DFT results

MgPtRhIn in F-43m, #216 | PET-OMAD-S (machine-learned potential) | heat of formation -0.59 eV/atom
HfTa3Nb2C6 in P3m1, #156 | GGA-PBEsol | heat of formation -0.73 eV/atom
Mg4Sn3GeSb8 in P1, #1 | r2SCAN+SOC (remark: doubtful: it includes the strain energy of another functional's geometry) | heat of formation -0.19 eV/atom
Ta2NbPd6Al3 in Cmmm, #65 | r²SCAN | heat of formation -0.61 eV/atom